First-principles data

r2SCAN meta-GGA gives Mn1 Pt5 Zn6 (space group Cmmm) an orbital-resolved DOS at E$_{F}$ for Mn 3d (eV⁻¹ per Mn atom) of 0.40, an orbital-resolved DOS at E$_{F}$ for Pt 5d (eV⁻¹ per Pt atom) of 0.17 and an orbital-resolved DOS at E$_{F}$ for Zn 3d (eV⁻¹ per Zn atom) of 0.009.
r2SCAN meta-GGA predicts that Ca1 Ge3 Ru1 (space group I4mm) has an orbital-resolved DOS at E$_{F}$ for Ca 3d (eV⁻¹ per Ca atom) of 0.34, an orbital-resolved DOS at E$_{F}$ for Ru 4d (eV⁻¹ per Ru atom) of 0.85, an orbital-resolved DOS at E$_{F}$ for Ge 4s (eV⁻¹ per Ge atom) of 0.063 and an orbital-resolved DOS at E$_{F}$ for Ge 4p (eV⁻¹ per Ge atom) of 0.35.
r2SCAN meta-GGA gives Hg2 Ho1 (space group P6/mmm) an orbital-resolved DOS at E$_{F}$ for Ho 5d (eV⁻¹ per Ho atom) of 1.01 and an orbital-resolved DOS at E$_{F}$ for Hg 5d (eV⁻¹ per Hg atom) of 0.025.
r2SCAN meta-GGA gives Ag1 Ba2 Pd4 Sn3 (space group P$\bar{4}$m2) an orbital-resolved DOS at E$_{F}$ for Ba 5d (eV⁻¹ per Ba atom) of 0.56, an orbital-resolved DOS at E$_{F}$ for Pd 4d (eV⁻¹ per Pd atom) of 0.26, an orbital-resolved DOS at E$_{F}$ for Ag 4d (eV⁻¹ per Ag atom) of 0.055, an orbital-resolved DOS at E$_{F}$ for Sn 5s (eV⁻¹ per Sn atom) of 0.050 and an orbital-resolved DOS at E$_{F}$ for Sn 5p (eV⁻¹ per Sn atom) of 0.80.
r²SCAN+rVV10 predicts that Pu1 Te6 Th2 Tl3 (space group C2/m) has an orbital-resolved DOS at E$_{F}$ for Te 5s (eV⁻¹ per Te atom) of 0.005 and an orbital-resolved DOS at E$_{F}$ for Te 5p (eV⁻¹ per Te atom) of 0.071.
r2SCAN meta-GGA predicts that N1 P1 Se2 Y4 (space group P2/m) has an orbital-resolved DOS at E$_{F}$ for Y 4d (eV⁻¹ per Y atom) of 0.51, an orbital-resolved DOS at E$_{F}$ for P 3p (eV⁻¹ per P atom) of 0.068, an orbital-resolved DOS at E$_{F}$ for N 2p (eV⁻¹ per N atom) of 0.052 and an orbital-resolved DOS at E$_{F}$ for Se 4p (eV⁻¹ per Se atom) of 0.073.
r²SCAN+rVV10 gives As3 Ge1 La8 Se4 (space group R$\bar{3}$m) an orbital-resolved DOS at E$_{F}$ for La 5d (eV⁻¹ per La atom) of 0.53, an orbital-resolved DOS at E$_{F}$ for La 4f (eV⁻¹ per La atom) of 0.086, an orbital-resolved DOS at E$_{F}$ for Ge 4s (eV⁻¹ per Ge atom) of 0.001, an orbital-resolved DOS at E$_{F}$ for Ge 4p (eV⁻¹ per Ge atom) of 0.13, an orbital-resolved DOS at E$_{F}$ for As 4s (eV⁻¹ per As atom) of 0.001 and an orbital-resolved DOS at E$_{F}$ for As 4p (eV⁻¹ per As atom) of 0.066.
r²SCAN+rVV10 predicts that Ag3 S2 Se2 Sn1 (space group C2) has an orbital-resolved DOS at E$_{F}$ for Ag 4d (eV⁻¹ per Ag atom) of 0.50, an orbital-resolved DOS at E$_{F}$ for Sn 5s (eV⁻¹ per Sn atom) of 0.009, an orbital-resolved DOS at E$_{F}$ for Sn 5p (eV⁻¹ per Sn atom) of 0.045, an orbital-resolved DOS at E$_{F}$ for Se 4p (eV⁻¹ per Se atom) of 1.14 and an orbital-resolved DOS at E$_{F}$ for S 3p (eV⁻¹ per S atom) of 0.80.
r2SCAN meta-GGA gives B1 Co2 Ru1 Sc1 (space group P4/mmm) an orbital-resolved DOS at E$_{F}$ for Sc 3d (eV⁻¹ per Sc atom) of 0.097, an orbital-resolved DOS at E$_{F}$ for Co 3d (eV⁻¹ per Co atom) of 0.62, an orbital-resolved DOS at E$_{F}$ for Ru 4d (eV⁻¹ per Ru atom) of 0.38 and an orbital-resolved DOS at E$_{F}$ for B 2p (eV⁻¹ per B atom) of 0.066.
r2SCAN meta-GGA gives Mn1 Ta3 (space group P4/mmm) an orbital-resolved DOS at E$_{F}$ for Ta 5d (eV⁻¹ per Ta atom) of 0.54 and an orbital-resolved DOS at E$_{F}$ for Mn 3d (eV⁻¹ per Mn atom) of 0.39.
r2SCAN meta-GGA gives Cu3 Fe1 Pd4 (space group P4/mmm) an orbital-resolved DOS at E$_{F}$ for Fe 3d (eV⁻¹ per Fe atom) of 0.58, an orbital-resolved DOS at E$_{F}$ for Pd 4d (eV⁻¹ per Pd atom) of 0.13 and an orbital-resolved DOS at E$_{F}$ for Cu 3d (eV⁻¹ per Cu atom) of 0.11.
r2SCAN meta-GGA predicts that P1 Pt3 Sr1 (space group P4/nmm) has an orbital-resolved DOS at E$_{F}$ for Sr 4d (eV⁻¹ per Sr atom) of 0.11, an orbital-resolved DOS at E$_{F}$ for Pt 5d (eV⁻¹ per Pt atom) of 0.42 and an orbital-resolved DOS at E$_{F}$ for P 3p (eV⁻¹ per P atom) of 0.53.
r2SCAN meta-GGA gives La4 Si2 Sn5 (space group P2/m) an orbital-resolved DOS at E$_{F}$ for La 5d (eV⁻¹ per La atom) of 0.39, an orbital-resolved DOS at E$_{F}$ for La 4f (eV⁻¹ per La atom) of 0.096, an orbital-resolved DOS at E$_{F}$ for Sn 5s (eV⁻¹ per Sn atom) of 0.055, an orbital-resolved DOS at E$_{F}$ for Sn 5p (eV⁻¹ per Sn atom) of 0.25 and an orbital-resolved DOS at E$_{F}$ for Si 3p (eV⁻¹ per Si atom) of 0.17.
r2SCAN meta-GGA gives Mn8 Nb3 Sc1 (space group Cm) an orbital-resolved DOS at E$_{F}$ for Sc 3d (eV⁻¹ per Sc atom) of 0.47, an orbital-resolved DOS at E$_{F}$ for Nb 4d (eV⁻¹ per Nb atom) of 0.87 and an orbital-resolved DOS at E$_{F}$ for Mn 3d (eV⁻¹ per Mn atom) of 0.47.
r2SCAN meta-GGA predicts that As1 Ga2 Pt3 (space group Cmcm) has an orbital-resolved DOS at E$_{F}$ for Pt 5d (eV⁻¹ per Pt atom) of 0.27, an orbital-resolved DOS at E$_{F}$ for Ga 4s (eV⁻¹ per Ga atom) of 0.065, an orbital-resolved DOS at E$_{F}$ for Ga 4p (eV⁻¹ per Ga atom) of 0.34, an orbital-resolved DOS at E$_{F}$ for As 4s (eV⁻¹ per As atom) of 0.071 and an orbital-resolved DOS at E$_{F}$ for As 4p (eV⁻¹ per As atom) of 0.48.
r2SCAN meta-GGA predicts that Ag2 Al1 In1 Pd2 Zr2 (space group P$\bar{4}$m2) has an orbital-resolved DOS at E$_{F}$ for Zr 4d (eV⁻¹ per Zr atom) of 0.82, an orbital-resolved DOS at E$_{F}$ for Pd 4d (eV⁻¹ per Pd atom) of 0.18, an orbital-resolved DOS at E$_{F}$ for Ag 4d (eV⁻¹ per Ag atom) of 0.081, an orbital-resolved DOS at E$_{F}$ for In 5s (eV⁻¹ per In atom) of 0.014, an orbital-resolved DOS at E$_{F}$ for In 5p (eV⁻¹ per In atom) of 0.22 and an orbital-resolved DOS at E$_{F}$ for Al 3p (eV⁻¹ per Al atom) of 0.31.
r2SCAN meta-GGA predicts that Ru1 Sn1 Y4 (space group C2/c) has an orbital-resolved DOS at E$_{F}$ for Y 4d (eV⁻¹ per Y atom) of 0.82, an orbital-resolved DOS at E$_{F}$ for Ru 4d (eV⁻¹ per Ru atom) of 0.23, an orbital-resolved DOS at E$_{F}$ for Sn 5s (eV⁻¹ per Sn atom) of 0.024 and an orbital-resolved DOS at E$_{F}$ for Sn 5p (eV⁻¹ per Sn atom) of 0.26.
r²SCAN+rVV10 predicts that Y6SbSe5 (space group C2/m) has an orbital-resolved DOS at E$_{F}$ for Y 4d (eV⁻¹ per Y atom) of 0.72, an orbital-resolved DOS at E$_{F}$ for Sb 5s (eV⁻¹ per Sb atom) of 0.004, an orbital-resolved DOS at E$_{F}$ for Sb 5p (eV⁻¹ per Sb atom) of 0.13 and an orbital-resolved DOS at E$_{F}$ for Se 4p (eV⁻¹ per Se atom) of 0.066.
r2SCAN meta-GGA predicts that Au3 Ga4 Rh1 Y2 (space group P$\bar{4}$m2) has an orbital-resolved DOS at E$_{F}$ for Y 4d (eV⁻¹ per Y atom) of 0.80, an orbital-resolved DOS at E$_{F}$ for Rh 4d (eV⁻¹ per Rh atom) of 0.53, an orbital-resolved DOS at E$_{F}$ for Au 5d (eV⁻¹ per Au atom) of 0.097, an orbital-resolved DOS at E$_{F}$ for Ga 4s (eV⁻¹ per Ga atom) of 0.030 and an orbital-resolved DOS at E$_{F}$ for Ga 4p (eV⁻¹ per Ga atom) of 0.35.
r2SCAN meta-GGA predicts that LaPt2Ga2 (space group P4/nmm) has an orbital-resolved DOS at E$_{F}$ for La 5d (eV⁻¹ per La atom) of 0.88, an orbital-resolved DOS at E$_{F}$ for La 4f (eV⁻¹ per La atom) of 0.11, an orbital-resolved DOS at E$_{F}$ for Pt 5d (eV⁻¹ per Pt atom) of 0.39, an orbital-resolved DOS at E$_{F}$ for Ga 4s (eV⁻¹ per Ga atom) of 0.067 and an orbital-resolved DOS at E$_{F}$ for Ga 4p (eV⁻¹ per Ga atom) of 0.58.
r2SCAN meta-GGA predicts that Mo3 Rb1 S3 (space group P6$_{3}$/m) has an orbital-resolved DOS at E$_{F}$ for Mo 4d (eV⁻¹ per Mo atom) of 0.014 and an orbital-resolved DOS at E$_{F}$ for S 3p (eV⁻¹ per S atom) of 0.002.
r2SCAN meta-GGA gives Ca3 Mg2 Zn7 (space group R$\bar{3}$m) an orbital-resolved DOS at E$_{F}$ for Ca 3d (eV⁻¹ per Ca atom) of 0.65 and an orbital-resolved DOS at E$_{F}$ for Zn 3d (eV⁻¹ per Zn atom) of 0.007.
r2SCAN meta-GGA predicts that Ag1 Ca1 Mg1 Pd1 (space group F$\bar{4}$3m) has an orbital-resolved DOS at E$_{F}$ for Ca 3d (eV⁻¹ per Ca atom) of 0.41, an orbital-resolved DOS at E$_{F}$ for Pd 4d (eV⁻¹ per Pd atom) of 0.14 and an orbital-resolved DOS at E$_{F}$ for Ag 4d (eV⁻¹ per Ag atom) of 0.029.
r2SCAN meta-GGA gives Ag1 Ca1 Ge2 Zn1 (space group I$\bar{4}$m2) an orbital-resolved DOS at E$_{F}$ for Ca 3d (eV⁻¹ per Ca atom) of 0.15, an orbital-resolved DOS at E$_{F}$ for Ag 4d (eV⁻¹ per Ag atom) of 0.059, an orbital-resolved DOS at E$_{F}$ for Zn 3d (eV⁻¹ per Zn atom) of 0.008, an orbital-resolved DOS at E$_{F}$ for Ge 4s (eV⁻¹ per Ge atom) of 0.024 and an orbital-resolved DOS at E$_{F}$ for Ge 4p (eV⁻¹ per Ge atom) of 0.28.
r2SCAN meta-GGA gives Co1 Ge1 V1 (space group Pnma) an orbital-resolved DOS at E$_{F}$ for V 3d (eV⁻¹ per V atom) of 0.43, an orbital-resolved DOS at E$_{F}$ for Co 3d (eV⁻¹ per Co atom) of 0.25, an orbital-resolved DOS at E$_{F}$ for Ge 4s (eV⁻¹ per Ge atom) of 0.005 and an orbital-resolved DOS at E$_{F}$ for Ge 4p (eV⁻¹ per Ge atom) of 0.041.
r²SCAN+U predicts that Ca1 Mn2 O6 Y1 (space group Pmn2$_{1}$) has an orbital-resolved DOS at E$_{F}$ for Ca 3d (eV⁻¹ per Ca atom) of 0.007, an orbital-resolved DOS at E$_{F}$ for Y 4d (eV⁻¹ per Y atom) of 0.016, an orbital-resolved DOS at E$_{F}$ for Mn 3d (eV⁻¹ per Mn atom) of 0.38 and an orbital-resolved DOS at E$_{F}$ for O 2p (eV⁻¹ per O atom) of 0.092.
r2SCAN meta-GGA gives Fe6CoGe (space group P4/mmm) an orbital-resolved DOS at E$_{F}$ for Fe 3d (eV⁻¹ per Fe atom) of 0.58, an orbital-resolved DOS at E$_{F}$ for Co 3d (eV⁻¹ per Co atom) of 0.16, an orbital-resolved DOS at E$_{F}$ for Ge 4s (eV⁻¹ per Ge atom) of 0.051 and an orbital-resolved DOS at E$_{F}$ for Ge 4p (eV⁻¹ per Ge atom) of 0.24.
r2SCAN meta-GGA predicts that Co1 Fe1 Ta2 (space group Amm2) has an orbital-resolved DOS at E$_{F}$ for Ta 5d (eV⁻¹ per Ta atom) of 0.56, an orbital-resolved DOS at E$_{F}$ for Fe 3d (eV⁻¹ per Fe atom) of 0.69 and an orbital-resolved DOS at E$_{F}$ for Co 3d (eV⁻¹ per Co atom) of 0.51.
r2SCAN meta-GGA predicts that Fe1 Mn2 Ni1 (space group P4mm) has an orbital-resolved DOS at E$_{F}$ for Mn 3d (eV⁻¹ per Mn atom) of 0.24, an orbital-resolved DOS at E$_{F}$ for Fe 3d (eV⁻¹ per Fe atom) of 0.46 and an orbital-resolved DOS at E$_{F}$ for Ni 3d (eV⁻¹ per Ni atom) of 0.26.
r2SCAN meta-GGA gives In1 O8 Pd6 (space group Fm$\bar{3}$m) an orbital-resolved DOS at E$_{F}$ for Pd 4d (eV⁻¹ per Pd atom) of 0.75, an orbital-resolved DOS at E$_{F}$ for In 5s (eV⁻¹ per In atom) of 0.00, an orbital-resolved DOS at E$_{F}$ for In 5p (eV⁻¹ per In atom) of 0.011 and an orbital-resolved DOS at E$_{F}$ for O 2p (eV⁻¹ per O atom) of 0.17.
r2SCAN meta-GGA gives Cu1 Se2 Zn1 (space group P3m1) an orbital-resolved DOS at E$_{F}$ for Cu 3d (eV⁻¹ per Cu atom) of 0.59, an orbital-resolved DOS at E$_{F}$ for Zn 3d (eV⁻¹ per Zn atom) of 0.023 and an orbital-resolved DOS at E$_{F}$ for Se 4p (eV⁻¹ per Se atom) of 0.58.
r2SCAN meta-GGA predicts that In4 Nb1 Ti5 (space group P4/mmm) has an orbital-resolved DOS at E$_{F}$ for Ti 3d (eV⁻¹ per Ti atom) of 0.82, an orbital-resolved DOS at E$_{F}$ for Nb 4d (eV⁻¹ per Nb atom) of 0.85, an orbital-resolved DOS at E$_{F}$ for In 5s (eV⁻¹ per In atom) of 0.009 and an orbital-resolved DOS at E$_{F}$ for In 5p (eV⁻¹ per In atom) of 0.17.